Calculated properties

formula  space group  system  functional  remark  result
Pt3S2Se2Te2  P3m1  P substituting for S (site 2 of 2), 1 in 8  r2SCAN+D3(BJ)  -  mean density of states in a window of roughly ±0.4 eV centred on EF 0.259 states/eV per atom
Co5RuGe2Si  Amm2, #38  -  HSE06 hybrid DFT  doubtful: it relaxed to a cell whose proportions differ from the given one's by over 8%  magnetization M 0.94 μ_B/atom
Pt2PdSi4  R-3m, #166  (11-20) slab, 9.6 Å film  r2SCAN meta-GGA  -  average distance from each atom to its closest neighbor 2.385 angstrom; extent of the slab's atomic coordinates along the surface normal 7.809 angstrom; minimum distance between any two atoms 2.306 angstrom
MnFe2Co8Ni  Cmm2, #35  (010) slab, 10.5 Å film  HSE06 hybrid DFT  -  magnetization M 2.17 μ_B/atom